Task: estimate the DFT (PBEsol) result for Zn substituting for Co in Heusler Co2MnGa (Fm-3m) (1 in 16).
Answer: substitution energy 0.89 eV

Task: estimate the TM result for Ag substituting for Mg in Mg4Pd3In (P4/mmm) (1 in 16) (remark: doubtful: it includes the strain energy of another functional's geometry).
Answer: substitution energy 0.53 eV

Q: What does HSE06 hybrid DFT give for In4Ta4CO15 (P1)?
A: The theoretical widest gap in the density of states around E_F is 2.362 eV, the theoretical gap between the highest occupied and lowest unoccupied levels is 2.362 eV and the maximum local spin moment is 1.165 μ_B.

Q: What does HISS give for the (010) surface of HOSeY (P2₁/m, #11) (17.8 Å film)?
A: The theoretical smallest direct gap is 3.727 eV.

Q: What does r2SCAN meta-GGA give for a neutral vanadium-on-Pd antisite defect in PdPt₆V (P4/mmm, #123) (32-atom cell) (remark: doubtful)?
A: The net spin magnetic moment per cell is 3.157 μ_B and the maximum local spin moment is 1.366 μ_B.

Task: estimate the DFT (PBEsol) result for a (010)-oriented film of SiTaW (about 9 Å thick ({100} on the underlying tetragonal axes)).
Answer: lattice constant a 4.987 Å, cell parameter along the b axis 6.023 Å, average nearest-neighbor distance 2.535 Å and out-of-plane distance between the outermost atoms 7.548 Å

Q: What does SCAN give for a neutral vacancy on the Ru sublattice in Ge₇Ru₃ (Im3̄m, #229) (40-atom cell)?
A: The density of states within about 0.4 eV of the Fermi energy is 0.309 states/eV per atom.

Q: What does DFT (PBEsol) give for the (100) surface of BaGe₃Rh (I4mm, #107) (4.5 Å film)?
A: The density of states within about 0.2 eV of the Fermi energy is 0.734 states/eV per atom.